DFT results

monoclinic HfO2 in P21/c, monoclinic, W–Zr defect pair (W_Hf–Zr_Hf), charge 0, spin 1, about C1 symmetry, nucleus: O with 1 Zr at 2.04 Å, 1 W at 2.05 Å and 1 Hf at 2.11 Å, 2.05 Å from the atom with the most spin | DD-PBE0 on HSE06 geometries | isotropic part of the ¹⁷O hyperfine tensor: 2.31 MHz | electron–nuclear dipolar coupling constant T for ¹⁷O (A∥ = A_iso + 2T): -2.85 MHz | ¹⁷O NQCC: -2.82 MHz | local spin population from Voronoi analysis: 0.085 electrons
monoclinic ZrO2, Zn-on-Zr substitution, charge -1, spin 1/2, about C1 symmetry, nucleus: O with 3 Zr at 2.15 to 2.24 Å and 1 Zn at 2.34 Å, 2.61 Å from the atom with the most spin | HSE06 hybrid DFT (remark: this charge is never the stable one) | isotropic part of the ¹⁷O hyperfine tensor: -7.95 MHz | electron–nuclear dipolar coupling constant T for ¹⁷O (A∥ = A_iso + 2T): -7.02 MHz | ¹⁷O NQCC: -0.96 MHz | EFG asymmetry (V_xx − V_yy)/V_zz: 0.49 | local spin population from Voronoi analysis: 0.039 electrons | s-projected spin magnetization within the atom's PAW sphere: 0.001 electrons
alpha-Al2O3, Au-on-Al substitution, charge +1, spin 1/2, about C1 symmetry, nucleus: O with 3 Al at 1.86 to 2.00 Å and 1 Au at 1.97 Å, 1.97 Å from the atom with the most spin | r²SCAN on HSE06 geometries (remark: in a test radical the isotropic part was over 25% off the all-electron value) | isotropic part of the ¹⁷O hyperfine tensor: -12.5 MHz | electron–nuclear dipolar coupling constant T for ¹⁷O (A∥ = A_iso + 2T): -4.90 MHz
ordered Hf0.5Zr0.5O2 in Pc, monoclinic, Al–Ti defect pair (Al_Hf–Ti_Hf), polar orthorhombic phase, Hf and Zr in alternate (001) planes, charge -2, spin 1/2, about C1 symmetry, nucleus: O with 1 Ti at 2.07 Å, 1 Zr at 2.10 Å and 1 Hf at 2.13 Å, 2.07 Å from the atom with the most spin | PBEsol on HSE06 geometries | isotropic part of the ¹⁷O hyperfine tensor: 4.60 MHz | electron–nuclear dipolar coupling constant T for ¹⁷O (A∥ = A_iso + 2T): -1.86 MHz | ¹⁷O NQCC: 1.68 MHz | local spin population from Voronoi analysis: 0.015 electrons
zircon-type HfSiO4, Ti-on-Hf substitution, charge -1, spin 1/2, about D2d symmetry, nucleus: O with 1 Si at 1.62 Å and 2 Hf at 2.12 to 2.25 Å, 4.05 Å from the atom with the most spin, mean of 8 alike | r²SCAN on HSE06 geometries (remark: in a test radical the isotropic part was over 25% off the all-electron value) | isotropic part of the ¹⁷O hyperfine tensor: -0.32 MHz | electron–nuclear dipolar coupling constant T for ¹⁷O (A∥ = A_iso + 2T): -0.19 MHz
quartz (SiO2) in P3221, trigonal, Cd-on-Si substitution, charge +1, spin 3/2, about C1 symmetry, nucleus: O with 1 Si at 1.67 Å and 1 Cd at 2.36 Å, 2.78 Å from the atom with the most spin, mean of 2 alike | DD-PBE0 on HSE06 geometries (remark: a lower, rearranged state exists) | isotropic part of the ¹⁷O hyperfine tensor: -20.2 MHz | electron–nuclear dipolar coupling constant T for ¹⁷O (A∥ = A_iso + 2T): -45.5 MHz | ¹⁷O NQCC: -15.3 MHz | local spin population from Voronoi analysis: 0.922 electrons
MgO, B–N defect pair (B_Mg–N_O), charge +1, spin 1/2, about Cs symmetry, nucleus: O with 6 Mg at 2.00 to 2.14 Å, 3.18 Å from the atom with the most spin, mean of 2 alike | r²SCAN on HSE06 geometries (remark: this charge is never the stable one; in a test radical the isotropic part was over 25% off the all-electron value) | isotropic part of the ¹⁷O hyperfine tensor: 0.12 MHz | electron–nuclear dipolar coupling constant T for ¹⁷O (A∥ = A_iso + 2T): -0.94 MHz
β-Ga2O3 in C2/m, Fe on Ga's site next to Mg on Ga's site, charge 0, spin 2, on the Ga site with 6 O at a mean 2.00 Å and the Ga site with 6 O at a mean 2.00 Å, about C1 symmetry, nucleus: O with 3 Ga at 1.86 to 2.07 Å and 1 Fe at 2.10 Å, 2.1 Å from the atom with the most spin | DD-PBE0 on HSE06 geometries | isotropic part of the ¹⁷O hyperfine tensor: -13.3 MHz | electron–nuclear dipolar coupling constant T for ¹⁷O (A∥ = A_iso + 2T): -4.42 MHz | ¹⁷O NQCC: -2.52 MHz | local spin population from Voronoi analysis: 0.095 electrons